* Ag$_{2}$GaFeTe$_{4}$ in I$\bar{4}$, No. 82: DFT-LDA magnetic moment 0.41 μB/atom
* Ti$_{2}$MnFe in P4/mmm, No. 123: LDA (VWN) magnetic moment 0.07 μB/atom